First-principles data

Formula	System	Functional	Remark	Initial-state O 1s core-level binding energy shift relative to the O average in the defect-free film [eV]	Initial-state O 1s core-level shift (CLS) from the same atom's binding energy in the pristine structure [eV]
amorphous InGaZnO4 of low density (5.53 g/cm³)	O atom (of a hydroxyl; neighbours Zn at 2.05 Å (which has 3 O), In at 2.14 Å (5 O); H at 0.973 Å; 0.97 Å from the defect) at interstitial H (charge -1; as a hydroxyl; nearest metals Zn at 2.6 Å, In at 2.8 Å, Ga at 2.9 Å, Ga at 2.9 Å and In at 3.1 Å)	r2SCAN	not checked against measurements; a learned potential made the glass; it may ionize in a larger cell; metals trap two of the electrons, and in HSE06 such forms are almost never as stable as charge +1; without the cell's charged background, about 0.2 eV higher per unit of positive charge; with the core hole its sign may differ	-0.14	-0.19